Simulation summary

compound	space group	case	functional	remark	result
near-interfacial H_i defect in an a-HfO2/a-InGa3Zn2O8 stack	-	3.3 Å into the amorphous InGa3Zn2O8 from interface 2, bonded to 1 O at charge +1, bonded to 1 O at charge -1, Fermi level at the VBM of amorphous InGa3Zn2O8, against H2 molecules	HSE06	one site in one model; includes a wider rearrangement of the stack; the H stays a proton, with its electrons on the stack's own atoms; a charge may be bound only by the small cell; not checked against measurements	formation energy, charge state 0 0.89 eV
reduced-density amorphous InGaZnO4 (ρ = 5.24 g cm⁻³)	-	O atom (bonded to 2 In and 1 Zn; to 2 In and 2 Zn without the defect; 3.67 Å from the defect) at an O vacancy (charge 0; the missing O was bonded to 2 In and 1 Zn; nearest metals In at 1.8 Å, Zn at 2.1 Å, In at 2.5 Å, Ga at 3.1 Å and Ga at 3.6 Å)	r2SCAN	not checked against measurements; a learned potential made the glass; with the core hole its sign may differ	O 1s BE shift (initial state only) vs. mean O BE of the defect-free film 0.15 eV; initial-state contribution to the O 1s binding energy shift, referenced to the same atom with no defect present -0.18 eV
Cl/Si(100)-(2×1) at one Cl per dimer atom	-	Si2H6 adsorbed, 1.18 nm² cell	ωB97M-V//r2SCAN+rVV10	not checked against measurements; a lower, reacted state exists	energy of molecular adsorption, with negative values meaning bound -0.28 eV
amorphous SiO2 surface bearing 4.1 OH groups per nm²	-	reaction [C4H7O2]* + Ru(EtCp)2 → EtCp* + [C4H7O2]Ru(EtCp) (Ru(EtCp)2 = bis(ethylcyclopentadienyl)ruthenium) at a full inhibitor layer of butanoic acid (bound by nPrCOOH + OH* → C4H7O2* + H2O; 3.4 per nm²), 1.45 nm² cell	optB88-vdW//r2SCAN+rVV10	not checked against measurements; one patch of a glass that a learned potential made; the separated products may be too high; the slab has a lower form	net reaction energy with reactants and products at infinite separation 3.00 eV
amorphous phase of In-Ga-Zn-O with 4:2:3 cation stoichiometry	-	O atom (bonded to 2 In and 2 Zn; 2.66 Å from the defect) at interstitial H (charge -1; as H on metal; nearest metals In at 1.9 Å, In at 1.9 Å, Ga at 2.8 Å, Ga at 2.9 Å and In at 3.2 Å)	HSE06 on r2SCAN geometries	such values missed their lab check; a learned potential made the glass; usually not the lowest form at this charge	¹⁷O quadrupolar coupling constant C_Q 2.72 MHz
Si36F8O68 model of FSG (SiOF) containing 7 atom % F	-	one Cl2 molecule, at one cell's bottleneck, in a ring of 11 Si and 11 O atoms, centred 2.14 Å from the nearest atom of the undisturbed glass, closest contact Cl to O 2.73 Å	PBE0-D3(BJ) on r2SCAN+rVV10 geometries	not checked against measurements; the glass is a bond-switching model	overall permeation barrier along the optimal minimum-energy path (MEP) through the glass, referenced to the isolated gas species 1.53 eV; energy barrier for diffusion along the easiest path through the glass (highest point minus lowest-energy site) 2.03 eV
the reaction AlCl* → Al* + Cl* on Ru(0001)	-	-	rev-vdW-DF2	-	d(Al–Cl) at the transition state for the bond being cleaved 2.66 angstrom; imaginary frequency of the transition state (magnitude, rigid slab) 123 cm-1; net Bader charge of the adsorbate at the transition state 0.57 e; ΔZPE‡ (forward) -0.01 eV
amorphous phase of In-Ga-Zn-O with 1:3:2 cation stoichiometry	-	Zn atom (bonded to 4 O; 2.54 Å from the defect) at interstitial H (charge -1; as a hydroxyl; nearest metals Ga at 2.4 Å, Zn at 2.5 Å, Zn at 2.5 Å, Zn at 2.7 Å and Ga at 2.7 Å)	LAK on r2SCAN geometries	such values missed their lab check; a learned potential made the glass; metals trap two of the electrons, and in HSE06 such forms are almost never as stable as charge +1; includes a lasting rearrangement of the glass	nuclear quadrupole coupling constant C_Q of ⁶⁷Zn 24.0 MHz
substitutional N on the O site in amorphous In-Zn-O (In:Zn = 1:1)	-	charge 0, with N bonded to In at 2.08 Å, In at 2.09 Å, In at 2.19 Å	r2SCAN	a learned potential made the glass	Bader charge on that N atom -1.15 e
Pt2Si	I4/mmm	interstitial Si	PBEsol	not checked against measurements	effective formation energy at 300 °C and exact stoichiometry 2.73 eV
N2H4 adsorbed on 4H-SiC(0001), with one OH on each top Si atom	-	coverage 1.02 per nm², intact	HSE06-D3//r2SCAN+rVV10	not checked against measurements; an idealized termination	adsorbate binding energy Eb (more negative = stronger binding) -0.57 eV
the reaction TiBr* → Ti* + Br* on Al-terminated Al3Ti(110)	-	-	optB88-vdW//rev-vdW-DF2	the same calculation in rev-vdW-DF2 missed its lab check; the program warned about an electronic state; the saddle has no imaginary mode on a rigid slab	energy barrier for the surface reaction from the adsorbed initial state 1.22 eV
hexafluoroacetylacetone (enol) adsorbed on Ge(100)-(2×1), with one H on each dimer atom	-	coverage 0.78 per nm², intact	r2SCAN+rVV10	-	adsorption-induced deformation energy of the surface 0.04 eV; molecular deformation energy on adsorption 0.01 eV; E_int between the deformed adsorbate and surface -0.46 eV; E_ads,nl (nonlocal dispersion part of the adsorption energy) -0.39 eV
H3PO4-promoted aqueous-phase hydrolysis of the Si-N linkage in the Si(CH3)2(NH2)-NHSiH3 cluster representing SiCN	-	3 further explicit waters, etchant at 1 mol/L, associative path	r2SCAN-D4/SMD//B3LYP-D4	this method missed its lab check	G_rel of the product complex (25 °C, reference: infinitely separated reactants) -49.7 kJ mol⁻¹
polar orthorhombic (Pca21) ZrO2	-	(011) film at +3% biaxial strain	r2SCAN+rVV10	not checked against measurements	orientationally averaged static dielectric constant, clamped cell 29.1; ε⊥ (static, normal to the film plane, fixed strain) 30.2; tr(ε∞)/3 5.03; static k value along the long a-axis at fixed strain 22.8; low-frequency dielectric constant along [010], clamped cell 31.1; static relative permittivity εr along the polar c-axis at constant strain 33.3
an adlayer of AlCl on W(110)	-	1.14 nm² cell	r2SCAN+rVV10//rev-vdW-DF2	not checked against measurements	coverage-averaged adsorption energy at 0.9/nm², per adsorbate, negative when stable -3.39 eV; coverage-averaged adsorption energy at 7.0/nm², per adsorbate, negative when stable -3.63 eV; coverage-averaged adsorption energy at 8.8/nm², per adsorbate, negative when stable -3.64 eV; coverage-averaged adsorption energy at 10.5/nm², per adsorbate, negative when stable -3.58 eV; coverage-averaged adsorption energy at 12.3/nm², per adsorbate, negative when stable -3.14 eV